Crystal & Space group & System & Functional & Work function [eV] & measured \\
\hline
(0001)-oriented Zr2Tb4N5 surface & P-3m1 & - & r2SCAN & 4.02 & - \\
(100)-oriented Al4Re24Ta surface & I-43m & - & r2SCAN & 4.66 & - \\
(11-22)-oriented Sn3La5C surface & P63/mcm & - & r2SCAN & 3.11 & - \\
(011)-oriented Ta3TiLiN5 surface & Cmcm & - & r2SCAN & 4.08 & - \\
(100)-oriented Ti4N5 surface & I4/m & - & r2SCAN & 4.30 & - \\
(501)-oriented W2ScN4 surface & Pnnm & - & r2SCAN & 3.94 & - \\
(011)-oriented RuCo surface & Pmma & - & RPBE & 4.63 & - \\
(001)-oriented TiSi2 surface & I41/amd & - & r2SCAN & 4.18 & TiSi2 (Fddd): work function = 3.95 eV \\
(010)-oriented γ-NiZrH3 surface & - & no spin & r2SCAN & 3.10 & - \\
(110)-oriented AlNiCu2 surface & P4mm & no spin & r2SCAN & 4.82 & - \\
(031)-oriented Tl3Pd5 surface & Pmma & - & r2SCAN & 4.17 & - \\
(10-13)-oriented WTiC2 surface & P63/mmc & - & r2SCAN & 3.37 & - \\
MgRhSn2 & Pnma & (101) surface & r2SCAN & 4.03 & - \\
KSc5Ir4Ag2 & P4/mmm & (001) surface & r2SCAN & 2.49 & - \\
(100)-oriented cubic Laves phase Ni2Sc surface & - & no spin & r2SCAN & 3.69 & - \\
V6NiGe & Pm-3 & (111) surface & PBEsol & 4.02 & - \\
(310)-oriented In4Pt2Th5 surface & Pbam & - & r2SCAN & 3.51 & - \\
(10-13)-oriented Cu4Ba3P2 surface & P-3m1 & - & r2SCAN+rVV10 & 2.52 & - \\
(001)-oriented Ni2LaAs2 surface & Pnma & no spin & r2SCAN & 4.29 & - \\
ScNiAl & Pnma & (101) surface, no spin & r2SCAN & 3.48 & - \\
(001)-oriented Sn2Zr2SbTe surface & P4/nmm & - & r2SCAN & 4.74 & - \\
(100)-oriented GaCoBaGe2 surface & I4mm & - & r2SCAN & 3.42 & - \\
(001)-oriented Bi2W13Nb2K surface & P4/nmm & - & r2SCAN+rVV10 & 2.79 & - \\
(110)-oriented Al2Lu2S2F7 surface & I4/mmm & - & r2SCAN & 3.89 & - \\